First-principles data

crystal  case  theory  remark  result
amorphous Si3N4 with 4.3 NH2 and 4.3 NH per nm²  band of the bend of NH bonded to two Si (mixed with the rock of CH3 bonded to N; antisymmetric Si-N stretch of NH bonded to two Si; one mode per cell) at the reacting site after the step N-H* + Hf(NMe2)4 → N-Hf(NMe2)3* + HNMe2, 1.2 nm² cell  GGA-PBEsol  not checked against measurements; one small patch, and a learned potential made the glass; the product may have lower forms  absolute IR intensity A per cell (E-field perpendicular to the surface) 1.9 km/mol
(101) surface of α-cristobalite SiO₂ with 4.9 Q³ silanols/nm²  band of the O-H stretch of hydrogen-bonded OH bonded to Si (the higher in wavenumber of 2 such; one mode per cell) at the reacting site after the step Hf-O-H* + InMe3 → Hf-O-InMe2* + CH4 (earlier: HfCl4 binds at O-H and loses Cl as HCl, then H2O replaces the grafted group's Cl with OH, releasing HCl (three times)), lateral cell size 1.6 nm²  GGA-PBEsol  not checked against measurements; noisy force constants; the product may have lower forms; rough, from few k-points  total in-plane IR intensity per cell (both components added) 1700 km/mol
amorphous InGaZnO₄ with 6.9 OH/nm²  band of the wag of SiH2 bonded to two O (one mode per cell) at the reacting site after the step O-SiH2(NHtBu)* + H2O → O-SiH2(OH)* + tBuNH2 (earlier: SiH2(NHtBu)2 binds at O-H and loses NHtBu as tBuNH2), lateral cell size 1.2 nm²  r2SCAN+rVV10  not checked against measurements; one small patch, and a learned potential made the glass; the product may have lower forms  absolute IR intensity A per cell (E-field perpendicular to the surface) 18 km/mol
otherwise H-terminated Si(110)  band of the Si-Cl stretch of Cl bonded to Si (one mode per cell) at the reacting site after the step SnCl4(g) → SnCl3* + Cl* (at two bonded surface atoms (bare Si and bare Si)), lateral cell size 1.3 nm²  GGA-PBEsol  not checked against measurements; the product may have lower forms; rough, from few k-points  total in-plane IR intensity per cell (both components added) 40 km/mol
bare monoclinic HfO2(-111)  band of the symmetric Si-C stretch of CH3 bonded to Si (one mode per cell) at the reacting site after the step SiMe3Cl → SiMe3* + Cl*, 1.3 nm² cell  r2SCAN+rVV10  not checked against measurements; the product may have lower forms  absolute IR intensity A per cell (E-field perpendicular to the surface) 0.3 km/mol